Calculated properties

formula & case & functional & remark & result \\
\hline
gas-phase reaction Si(NHEt)(NMe2)3 → SiH(NMe2)3 + HN=CHMe & - & ωB97M-V//PBE0-D3(BJ) & not checked against measurements & reaction enthalpy at 298 K 160.4 kJ/mol; Gibbs energy of reaction at 298 K and 1 bar 106 kJ/mol; Gibbs energy of reaction at 500 K and 1 bar 68 kJ/mol; Gibbs energy of reaction at 700 K and 1 bar 31 kJ/mol \\
electron-impact ion-pair formation of Zn⁺ and F⁻ from gas-phase ZnF & - & ωB97M-V//ωB97X-D3(BJ) & not checked against measurements & thermochemical threshold energy at 0 K 8.98 eV \\
Cu(111) with 1.1×10¹⁴ H/cm² on its terrace & etch step *Cu + *H → CuH(g) (the Cu is an adatom, and takes H from the terrace), 0.88 nm² cell & r2SCAN+rVV10 & - & Bader charge of the reacting H atom at the transition state -0.29 e \\
amorphous multicomponent oxide with In, Ga and Zn cations in a mole ratio of 1:1:4 & O atom (bonded to 2 Ga and 1 Zn; 3.23 Å from the defect) at an O vacancy (charge +2; the missing O was bonded to 1 Ga and 3 Zn; nearest metals Zn at 2.2 Å, Zn at 2.4 Å, Ga at 2.4 Å, Zn at 2.6 Å and Ga at 3.1 Å) & r2SCAN & not checked against measurements; a learned potential made the glass; without the cell's charged background, about 0.2 eV higher per unit of positive charge; with the core hole its sign may differ & initial-state O 1s binding-energy shift (relative to its element's mean in the defect-free film) 0.09 eV; initial-state O 1s binding-energy shift (relative to the same atom without the defect) 0.14 eV \\